Computed values

gas-phase reaction Ru(CO)4(PF3) → Ru(CO)3(PF3) + CO
functional: r2SCAN-D4//PBE0-D3(BJ)
remark: this method missed its lab check
bond dissociation enthalpy at 298 K: 157.6 kJ mol⁻¹

LaNiGa2 in Cmmm, r2SCAN structure, axes a < c < b
functional: hybrid DFT (HSE06)
ρλ along the a axis at constant λ: 10.7 ×10⁻¹⁶ Ω m²
(ρ₀λ)_b, constant mean free path: 50.8 ×10⁻¹⁶ Ω m²
resistivity–mean free path product for transport along c, constant-λ approximation: 9.10 ×10⁻¹⁶ Ω m²
constant-mean-free-path ρλ (harmonic mean over the three principal axes): 13.5 ×10⁻¹⁶ Ω m²

gas-phase reaction SeEt2 + H2O → SeEt(OH) + C2H6
functional: r2SCAN-D4//PBE0-D3(BJ)
remark: not checked against measurements
298 K reaction enthalpy: 53.9 kJ mol⁻¹

N on O's site in amorphous In-Ga-Zn oxide (In:Ga:Zn = 1:1:4), at an O site originally bonded to Ga at 1.82 Å, Zn at 1.90 Å, Zn at 1.94 Å
functional: hybrid DFT (HSE06)
remark: a learned potential made the glass; not checked against measurements, and a related check on crystals missed; one site in one model
reaction energy for filling the oxygen vacancy with ½N2 (charge state 0 → -1, Fermi level at the CBM, negative if favorable): 0.37 eV
reaction energy for filling the oxygen vacancy with ½N2 (charge state +2 → -1, Fermi level at the CBM, negative if favorable): -0.27 eV

a free-standing (001) film of 5 cation layers cut from antipolar orthorhombic (Pbca) Hf0.5Zr0.5O2, indexed on a 10.0 × 5.2 × 5.1 Å cell, Hf and Zr in alternate planes, bare
functional: r2SCAN+rVV10
remark: not checked against measurements
cation sublattice layer spacing L1–L2 (L1 at the surface, both faces averaged): 2.490 angstrom
cation sublattice layer spacing L2–L3 (L1 at the surface, both faces averaged): 2.532 angstrom

Si–Si bond rupture on H₂O attack in aqueous medium (silicon represented by the cluster Si(SiH3)2(OH)–SiH3), associative route in pure H₂O, 6 explicit waters in addition to the reactants
functional: ωB97M-V/SMD//B3LYP-D4
remark: this method missed its lab check
Eel(reactant complex) − Eel(separated reactants): -44.3 kJ mol⁻¹
TS1 electronic energy relative to infinitely separated reactants (Si-O bond forming, 2 H transfers): 33.8 kJ mol⁻¹
electronic energy of the first intermediate (adduct) relative to the separated reactants: 22.4 kJ mol⁻¹
electronic energy of the second transition state relative to the separated reactants (Si-Si breaks and H transfer): 38.2 kJ/mol
electronic energy of the bond-cleaved second intermediate (new substituent at the center) measured from the reactants at infinite separation: 25.5 kJ mol⁻¹
ΔEel of the H-transfer transition state TS3 vs. separated reactants: 37.8 kJ mol⁻¹

gas-phase dissociative ionization e⁻ + GaCl2(NEt2) → GaCl(NEt2) + Cl⁺ + 2 e⁻
functional: ωB97M-V//ωB97X-D3(BJ)
remark: not checked against measurements
0 K thermochemical threshold energy: 17.34 eV

amorphous gallium zinc oxide with an atomic Ga:Zn ratio of 1:1, Ga atom (with a share of the trapped electrons; neighbours O at 1.93, 1.94 and 1.95 Å; nearest metal Zn at 2.51 Å; 1.57 Å from the defect) at an O vacancy (charge 0; the missing O was bonded to 2 Ga and 1 Zn; nearest metals Zn at 1.6 Å, Ga at 1.6 Å, Ga at 2.7 Å, Zn at 3.7 Å and Ga at 3.7 Å)
functional: LAK ΔSCF on r2SCAN geometries
remark: not checked against measurements; a learned potential made the glass
Ga 2p core-level binding energy shift relative to the Ga average in the defect-free film: -0.50 eV

Si(111), H-capped at every top Si atom, with Cl in place of 2.6 H per nm², cell area 1.15 nm²
functional: RPBE//r2SCAN+rVV10
remark: r2SCAN+rVV10 missed its lab check on level shifts
vacuum level shift relative to the unmodified surface, referenced to the electrostatic potential deep in the slab: 0.54 eV

an extra Ge atom in amorphous Ru50Ta50, relaxed from the largest voids, mean over sites
functional: RPBE on r2SCAN geometries
remark: the same calculation in r2SCAN missed its lab check; a learned potential made the glass; single hops understate the barrier to diffusion
lowest single-hop migration barrier: 1.20 eV

alpha-Al2O3 in R-3c, La on Al's site, charge 0
functional: DFT (r2SCAN)
mean Bader charge per atom for 3 O atoms lying 2.1 Å from the defect center: -1.58 e
mean Bader charge per atom for 3 O atoms lying 2.5 Å from the defect center: -1.62 e
mean Bader charge per atom for 3 O atoms lying 2.9 Å from the defect center: -1.67 e
mean Bader charge per atom for 3 Al atoms lying 3.0 Å from the defect center: 2.51 e
mean Bader charge per atom for 3 O atoms lying 3.1 Å from the defect center: -1.67 e
q_Bader(Al) for one atom 3.1 Å from the defect center: 2.51 e

reaction Ir(EtCp)(cod)* → Ir(cod)* + (EtCp)* on Ir(211), cod: 1,5-cyclooctadiene
functional: harmonic transition-state theory on r2SCAN+rVV10//rev-vdW-DF2
remark: the same calculation in rev-vdW-DF2 missed its lab check on barriers
decadic logarithm of the forward rate coefficient in s⁻¹ at 200 °C: 7.7
decadic logarithm of the forward rate coefficient in s⁻¹ at 300 °C: 8.8
decadic logarithm of the forward rate coefficient in s⁻¹ at 400 °C: 9.5
log10 of the reverse rate constant in s⁻¹ at 300 °C, per site at unit coverages: -7.5
base-10 logarithm of the reactive sticking coefficient at 300 °C: 0.0

amorphous oxide with a metal composition of In:Ga:Zn = 2:1:2, In atom (bonded to 6 O; 2.87 Å from the defect) at interstitial H (charge +1; as a hydroxyl; nearest metals In at 2.5 Å, Ga at 2.7 Å, In at 2.7 Å, In at 2.9 Å and Ga at 2.9 Å)
functional: DFT (r2SCAN)
remark: such values missed their lab check, which had only other elements; a learned potential made the glass
C_Q(¹¹⁵In): -186 MHz
electric field gradient asymmetry parameter: 0.46

the gas-phase dissociative ionization e⁻ + HfF4(PH3) → HfF4⁺ + PH3 + 2 e⁻
functional: B2GP-PLYP-D3(BJ)//ωB97X-D3(BJ)
remark: not checked against measurements
0 K thermochemical threshold energy: 14.76 eV

(2×2)-O/Ru(0001) with 1/4 ML of O at hcp sites, tricarbonyl(trimethylenemethane)ruthenium adsorbed, lateral cell area 1.01 nm², under 10 Pa of gas
functional: transition-state theory on optB88-vdW//r2SCAN+rVV10
remark: not checked against measurements
log10 θeq of the intact molecule at 250 °C, neglecting reactions: 0.0

beryllium- and tantalum-doped TiO2 anatase (1 Be and 2 Ta in place of titanium in 8 formula units), most stable ordering identified (P1), optimized at zero stress, undistorted anatase axes labeled so that a ≤ b, single-domain state at 0 K and fixed strain
functional: DFT (LDA)
remark: the same calculation in r2SCAN+rVV10 missed its lab check; the cell is polar, so this may be a frozen ferroelectric's response
orientationally averaged static dielectric constant: 34.7
εa(0): 39.7
static dielectric tensor component εbb: 44.1
c-axis static dielectric constant: 20.4